Computed values

## Ba3SeO6 (space group No. 148)
r2SCAN results
calculated widest gap in the density of states around E_F: 3.403 eV
calculated E_gap (HOMO-LUMO): 3.403 eV

## YNb2Ru3 (110) (space group No. 123), 4.4 Å thick
PBEsol results
γ_surf: 1.9 J m-2

## InGa3Se4 (space group P2/m), sheet, 1 layer
r²SCAN-L results
calculated smallest valence-to-conduction band gap at the same k-point: 2.127 eV

## TiNi5, (010) surface slab, slab thickness of about 10 Å
r2SCAN results
density of states within about 0.2 eV of the Fermi energy: 1.071 states/eV per atom

## HfPt6Ga (space group P4/mmm), neutral N interstitial, 32-atom cell, from the pure elements
r2SCAN results
formation energy: 2.8 eV

## Cu4Zn2Sn2SeS3Te4 (space group No. 8)
r2SCAN results
cell volume per atom: 24 Å³ per atom

## ScCoP (010) (space group No. 62), 7.4 Å thick
PBEsol+DMFT results
max. long-lived d moment (PM state): 0.168 μB
largest instantaneous d-shell magnetic moment: 1.402 μB

## PtNiPb2O6 (space group No. 146), neutral O vacancy defect (site 2 of 2), simulation box of 40 atoms
r2SCAN results
remark: not the ground state
density of states within about 0.4 eV of the Fermi energy: 0.224 states/eV per atom
degree of spin polarisation around E_F: -4.87 %
net magnetic moment of the simulation cell (spin only): 7.852 μB
highest spin magnetic moment among all atomic sites: 1.637 μB

## Hf2FeIr2CuGa2 (space group P-4m2)
MACE-MPA-0 (machine-learned potential) results
elastic tensor component C44: 67.67 GPa
VRH Poisson's ratio: 0.383

## HgSb2 (space group P-3m1), neutral Hg vacancy, 27-atom cell
HSE06 results
remark: doubtful
density of states within about 0.4 eV of the Fermi energy: 0.264 states/eV per atom

## LaCoN3 (space group C2/m), (010) surface, 4.0 Å film
PBEsol results
ionisation energy: 3.1 eV

## Pt4S2Se3Te3 (space group P1), neutral Te-on-Pt antisite (next to 2 S and 4 Te), 24-atom cell
r2SCAN results
density of states within about 0.4 eV of the Fermi energy: 0.277 states/eV per atom

## Ba2ThCu2S5 (space group C2/m)
HSE06 results
calculated smallest valence-to-conduction band gap at the same k-point: 1.981 eV

## AsO2 (space group No. 62), 2D form, 1 monolayer
LDA results
electron affinity χ: 5.0 eV

## Bi3InSb2Te9 (space group No. 8)
SevenNet-0+D3(BJ) (machine-learned potential) results
remark: without LO-TO splitting
highest-frequency Γ mode without LO–TO splitting: 152 cm⁻¹

## Zr10AlSn5 (space group No. 5), middle dopant–dopant configuration
r2SCAN results
closest separation of the Al atom pair: 4.408 Å

## InAlBSb3 (space group Imm2), (010) surface, 6.2 Å film
r2SCAN results
calculated E_gap: 0.0 eV

## Rh5Sn (space group No. 65), neutral Rh vacancy defect (site 3 of 3), Rh-rich environment, 36 atoms per supercell
r2SCAN results
formation energy: 1.6 eV

## LaGa3 (space group No. 194)
HSE06 results
density of states within about 0.4 eV of the Fermi energy: 0.244 states/eV per atom

## Ru4NiAl5 (space group P4/mmm), (101) surface, 11.7 Å film
PBEsol results
density of states within about 0.2 eV of the Fermi energy: 0.750 states/eV per atom

## MgPtIn4 (100) (space group No. 140), 6.9 Å thick
r2SCAN results
work function φ: 4.0 eV

## GeSb3Se6 (space group No. 1), Bi replacing Sb (site 2 of 3), 1 out of 9
rVV10 results
remark: doubtful: the cells may differ in a second way, such as a distortion that only some of them made, so their differences needn't come from the stated change
density of states within about 0.4 eV of the Fermi energy: 0.482 states/eV per atom

## Ga8P3As5 (space group No. 160), neutral As vacancy defect (site 1 of 5), simulation box of 48 atoms
PBEsol results
remark: doubtful
net magnetic moment of the simulation cell (spin only): 0.500 μB
highest spin magnetic moment among all atomic sites: 0.051 μB

## Pt3Cu (space group No. 12), neutral Pt vacancy defect (next to 12 Pt), simulation box of 36 atoms
r²SCAN+D3(BJ) results
density of states within about 0.4 eV of the Fermi energy: 0.974 states/eV per atom

## Mn6Co5Ni (space group Immm)
SevenNet-0 (machine-learned potential) results
compression modulus: 106 GPa

## Mo2Rh5Co (space group Amm2), neutral Mo vacancy (site 2 of 2), 32-atom cell, from the pure elements
PBEsol results
remark: doubtful
formation energy: 2.8 eV

## SrSnO3 (space group Imma), Ir substituting for Sn, 1 in 6
r2SCAN results
net magnetic moment of the simulation cell (spin only): 1 μB
highest spin magnetic moment among all atomic sites: 0.664 μB

## Hf5MnRh4 (space group P4/mmm)
HSEsol results
calculated E_gap: 0.0 eV

## LiSrBO3 (space group No. 14), Ga replacing B, 1 out of 4
PBEsol results
calculated widest gap in the density of states around E_F: 3.500 eV
calculated E_gap (HOMO-LUMO): 3.500 eV
experimental value: LiSrBO3 (P21/c): optical gap = 5.81 eV (powder, sol-gel phosphor host, Gd-doped samples studied, diffuse reflectance)

## Ti4PtZn (space group No. 123)
r2SCAN results
unit-cell edge length a: 3.109 Å
lattice parameter c: 9.923 Å
density: 7.822 g/cc
average nearest-neighbor distance: 2.732 Å
minimum nearest-neighbour distance: 2.722 Å

## zeta-Cu10Sn3 (space group No. 176)
SOGGA results
remark: doubtful: it includes the strain energy of another functional's geometry
formation energy: 0.0 eV atom⁻¹

## BaPd4Bi2 (space group No. 136), Pb replacing Bi, 1 out of 8
PET-OMat-S (machine-learned potential) results
substitution energy E_sub: 0.2 eV